Computed values

Formula, Case, Functional, Remark, Result
glassy InGaZnO4, "O atom (neighbours Ga at 1.91 Å (which has 5 O), In at 2.11 Å (5 O), In at 2.15 Å (6 O); 2.41 Å from the defect) at an O vacancy (charge 0; the missing O was bonded to 1 In and 3 Ga; nearest metals Ga at 1.8 Å, Ga at 2.3 Å, Ga at 2.3 Å, In at 2.4 Å and Ga at 3.6 Å)", HSE06 on r2SCAN geometries, such values missed their lab check; a learned potential made the glass; it may ionize in a larger cell, ¹⁷O NMR quadrupolar coupling parameter C_Q 6.38 MHz; quadrupole asymmetry parameter η 0.09
amorphous GaZnO_x (Ga/Zn = 1/1), "O atom (bonded to 1 Ga and 2 Zn; to 2 Ga and 1 Zn without the defect; 1.66 Å from the defect) at an O vacancy (charge +2; the missing O was bonded to 1 Ga and 2 Zn; nearest metals Ga at 1.8 Å, Zn at 2.1 Å, Zn at 2.2 Å, Ga at 3.2 Å and Zn at 3.5 Å)", r²SCAN, such values missed their lab check; a learned potential made the glass, ¹⁷O NMR quadrupolar coupling parameter C_Q 5.22 MHz; quadrupole asymmetry parameter η 0.60
"amorphous multicomponent oxide with In, Ga and Zn cations in a mole ratio of 5:1:3", "O atom (bonded to 3 In; 3.93 Å from the defect) at interstitial H (charge +1; as a hydroxyl; nearest metals Zn at 2.3 Å, In at 2.6 Å, In at 2.7 Å, In at 2.8 Å and In at 2.9 Å)", r²SCAN, such values missed their lab check; a learned potential made the glass, ¹⁷O NMR quadrupolar coupling parameter C_Q 5.13 MHz; quadrupole asymmetry parameter η 0.52
"amorphous multicomponent oxide with In, Ga and Zn cations in a mole ratio of 1:1:4", "O atom (bonded to 1 Ga and 3 Zn; 3.87 Å from the defect) at interstitial H (charge -1; as H on metal; nearest metals Zn at 1.6 Å, Zn at 1.7 Å, Zn at 2.9 Å, Ga at 3.2 Å and In at 3.5 Å)", HSE06 on r2SCAN geometries, such values missed their lab check; a learned potential made the glass; usually not the lowest form at this charge; includes a lasting rearrangement of the glass, ¹⁷O NMR quadrupolar coupling parameter C_Q -2.46 MHz
amorphous InZnO_x (In/Zn = 1/2), "O atom (bonded to 3 Zn; to 1 In and 3 Zn without the defect; 3.00 Å from the defect) at an O vacancy holding one H (charge -1; as H on metal; the missing O was bonded to 1 In and 2 Zn; nearest metals Zn at 1.8 Å, Zn at 2.0 Å, In at 2.2 Å, In at 3.2 Å and Zn at 3.3 Å)", r²SCAN, "such values missed their lab check; a learned potential made the glass; it may ionize in a larger cell; metals trap two of the electrons, and in HSE06 such forms are almost never as stable as charge +1", ¹⁷O NMR quadrupolar coupling parameter C_Q 3.91 MHz; quadrupole asymmetry parameter η 0.24
"amorphous multicomponent oxide with In, Ga and Zn cations in a mole ratio of 3:1:2", "O atom (bonded to 1 In and 2 Ga; to 1 In and 3 Ga without the defect; 2.12 Å from the defect) at an O vacancy (charge 0; the missing O was bonded to 2 In and 1 Ga; nearest metals In at 1.7 Å, In at 2.3 Å, Ga at 2.4 Å, Ga at 3.1 Å and Zn at 3.5 Å)", r²SCAN, such values missed their lab check; a learned potential made the glass; it may ionize in a larger cell, ¹⁷O NMR quadrupolar coupling parameter C_Q 3.58 MHz; quadrupole asymmetry parameter η 0.82
amorphous GaZnO_x (Ga/Zn = 5/1), "O atom (bonded to 3 Ga; 3.77 Å from the defect) at an O vacancy holding two H (charge 0; as two H on metals; the missing O was bonded to 2 Ga and 2 Zn; nearest metals Zn at 1.8 Å, Ga at 2.0 Å, Ga at 2.1 Å, Zn at 2.3 Å and Ga at 3.3 Å)", LAK on r2SCAN geometries, such values missed their lab check; a learned potential made the glass, ¹⁷O NMR quadrupolar coupling parameter C_Q 4.45 MHz
"amorphous multicomponent oxide with In, Ga and Zn cations in a mole ratio of 4:1:1", "O atom (bonded to 2 In and 1 Ga at 1.83 to 2.14 Å), pristine, quenched model 2", LAK on r2SCAN geometries, such values missed their lab check; a learned potential made the glass, ¹⁷O NMR quadrupolar coupling parameter C_Q 4.35 MHz
"amorphous multicomponent oxide with In, Ga and Zn cations in a mole ratio of 2:1:1", "O atom (bonded to 1 In and 2 Ga at 1.86 to 2.19 Å) (the lower in coupling of 2 such), pristine, quenched model 6", r²SCAN, such values missed their lab check; a learned potential made the glass, ¹⁷O NMR quadrupolar coupling parameter C_Q 3.90 MHz; quadrupole asymmetry parameter η 0.47
amorphous In-Ga-Zn oxide (In:Ga:Zn = 1:3:2), "O atom (bonded to 3 Ga and 1 Zn at 1.90 to 2.04 Å), defect-free, quenched sample 1", HSE06 on r2SCAN geometries, such values missed their lab check; a learned potential made the glass, ¹⁷O NMR quadrupolar coupling parameter C_Q -1.08 MHz
amorphous In-Ga-Zn oxide (In:Ga:Zn = 1:2:1), "O atom (bonded to 1 In, 2 Ga and 1 Zn at 1.84 to 2.25 Å), defect-free, quenched sample 3", LAK on r2SCAN geometries, such values missed their lab check; a learned potential made the glass, ¹⁷O NMR quadrupolar coupling parameter C_Q 2.42 MHz
amorphous In-Ga-Zn oxide (In:Ga:Zn = 2:2:1), "O atom (bonded to 1 In and 2 Ga at 1.85 to 2.15 Å), defect-free, quenched sample 7", LAK on r2SCAN geometries, such values missed their lab check; a learned potential made the glass, ¹⁷O NMR quadrupolar coupling parameter C_Q 4.88 MHz
amorphous InGaO_x (In/Ga = 1/5), "O atom (bonded to 1 In and 2 Ga; to 2 In and 2 Ga without the defect; 2.01 Å from the defect) at interstitial H (charge -1; as a hydroxyl; nearest metals Ga at 2.5 Å, In at 2.5 Å, Ga at 2.5 Å, Ga at 2.8 Å and In at 2.9 Å)", HSE06 on r2SCAN geometries, "such values missed their lab check; a learned potential made the glass; metals trap two of the electrons, and in HSE06 such forms are almost never as stable as charge +1", ¹⁷O NMR quadrupolar coupling parameter C_Q 5.30 MHz
amorphous InZnO_x (In/Zn = 1/3), "O atom (bonded to 4 Zn at 1.89 to 1.96 Å), pristine, quenched model 4", r2SCAN with semicore states, such values missed their lab check; a learned potential made the glass, ¹⁷O NMR quadrupolar coupling parameter C_Q -0.75 MHz
amorphous InZnO_x (In/Zn = 1/1), "O atom (bonded to 2 In and 2 Zn; 3.20 Å from the defect) at an O vacancy holding one H (charge -1; as H on metal; the missing O was bonded to 3 In and 1 Zn; nearest metals In at 1.7 Å, In at 2.3 Å, In at 2.5 Å, In at 2.5 Å and Zn at 3.5 Å)", HSE06 on r2SCAN geometries, "such values missed their lab check; a learned potential made the glass; it may ionize in a larger cell; metals trap two of the electrons, and in HSE06 such forms are almost never as stable as charge +1; the sign means little, as η is near 1", ¹⁷O NMR quadrupolar coupling parameter C_Q -1.93 MHz
amorphous InGaO_x (In/Ga = 1/1), "O atom (bonded to 3 In; 1.54 Å from the defect) at interstitial H (charge -1; as a hydroxyl; nearest metals Ga at 2.3 Å, In at 2.5 Å, In at 2.7 Å, In at 2.7 Å and In at 2.9 Å)", r²SCAN, "such values missed their lab check; a learned potential made the glass; metals trap two of the electrons, and in HSE06 such forms are almost never as stable as charge +1", ¹⁷O NMR quadrupolar coupling parameter C_Q 3.72 MHz; quadrupole asymmetry parameter η 0.66
amorphous GaZnO_x (Ga/Zn = 2/1), "O atom (bonded to 3 Ga; 2.93 Å from the defect) at interstitial H (charge -1; as H on metal; nearest metals Ga at 1.6 Å, Zn at 1.8 Å, Ga at 2.9 Å, Ga at 3.2 Å and Zn at 3.2 Å)", HSE06 on r2SCAN geometries, such values missed their lab check; a learned potential made the glass; usually not the lowest form at this charge; includes a lasting rearrangement of the glass, ¹⁷O NMR quadrupolar coupling parameter C_Q 5.29 MHz
amorphous In-Ga-Zn oxide (In:Ga:Zn = 1:1:2), "O atom (bonded to 2 In and 2 Zn; 2.96 Å from the defect) at an O vacancy holding one H (charge +1; as H on metal; the missing O was bonded to 1 In, 1 Ga and 2 Zn; nearest metals In at 2.0 Å, Zn at 2.3 Å, Zn at 2.4 Å, Ga at 2.7 Å and Zn at 3.5 Å)", LAK on r2SCAN geometries, such values missed their lab check; a learned potential made the glass; includes a lasting rearrangement of the glass, ¹⁷O NMR quadrupolar coupling parameter C_Q 1.35 MHz
glassy In2O3, "O atom (bonded to 3 In; to 4 In without the defect; 1.71 Å from the defect) at an O vacancy (charge +2; the missing O was bonded to 3 In; nearest metals In at 2.1 Å, In at 2.1 Å, In at 2.3 Å, In at 3.5 Å and In at 3.6 Å)", HSE06 on r2SCAN geometries, such values missed their lab check; a learned potential made the glass; includes a lasting rearrangement of the glass, ¹⁷O NMR quadrupolar coupling parameter C_Q 5.00 MHz
"amorphous multicomponent oxide with In, Ga and Zn cations in a mole ratio of 3:1:1", "O atom (bonded to 3 In and 1 Zn; 3.19 Å from the defect) at an O vacancy (charge +2; the missing O was bonded to 2 In, 1 Ga and 1 Zn; nearest metals Zn at 2.1 Å, In at 2.5 Å, In at 2.5 Å, Ga at 2.7 Å and In at 3.5 Å)", HSE06 on r2SCAN geometries, such values missed their lab check; a learned potential made the glass; includes a lasting rearrangement of the glass, ¹⁷O NMR quadrupolar coupling parameter C_Q -2.56 MHz
amorphous In-Ga-Zn oxide (In:Ga:Zn = 2:3:1), "O atom (bonded to 3 Ga; 2.18 Å from the defect) at interstitial H (charge -1; as a hydroxyl; nearest metals Ga at 2.3 Å, Ga at 2.4 Å, Ga at 2.5 Å, In at 2.5 Å and In at 2.8 Å)", LAK on r2SCAN geometries, "such values missed their lab check; a learned potential made the glass; it may ionize in a larger cell; metals trap two of the electrons, and in HSE06 such forms are almost never as stable as charge +1", ¹⁷O NMR quadrupolar coupling parameter C_Q 4.74 MHz
"amorphous multicomponent oxide with In, Ga and Zn cations in a mole ratio of 1:3:6", "O atom (bonded to 1 In, 1 Ga and 2 Zn; 3.90 Å from the defect) at an O vacancy (charge 0; the missing O was bonded to 1 In, 2 Ga and 1 Zn; nearest metals Ga at 1.6 Å, Ga at 1.7 Å, Zn at 1.8 Å, In at 2.8 Å and Ga at 3.2 Å)", LAK on r2SCAN geometries, such values missed their lab check; a learned potential made the glass, ¹⁷O NMR quadrupolar coupling parameter C_Q 3.42 MHz
amorphous In-Ga-Zn oxide (In:Ga:Zn = 1:4:1), "O atom (bonded to 3 Ga; 3.72 Å from the defect) at an O vacancy holding one H (charge -1; as H on metal; the missing O was bonded to 1 In and 2 Ga; nearest metals Ga at 1.7 Å, In at 1.8 Å, Ga at 2.3 Å, Ga at 3.2 Å and Ga at 3.3 Å)", LAK on r2SCAN geometries, "such values missed their lab check; a learned potential made the glass; metals trap two of the electrons, and in HSE06 such forms are almost never as stable as charge +1", ¹⁷O NMR quadrupolar coupling parameter C_Q 6.12 MHz
amorphous In-Ga oxide (In:Ga = 3:1), "O atom (bonded to 4 In; 2.70 Å from the defect) at an O vacancy holding two H (charge +2; as one H on metal and a hydroxyl; the missing O was bonded to 1 In and 2 Ga; nearest metals In at 1.8 Å, Ga at 1.8 Å, Ga at 2.7 Å, Ga at 2.9 Å and Ga at 3.5 Å)", r²SCAN, such values missed their lab check; a learned potential made the glass, ¹⁷O NMR quadrupolar coupling parameter C_Q 1.46 MHz; quadrupole asymmetry parameter η 0.59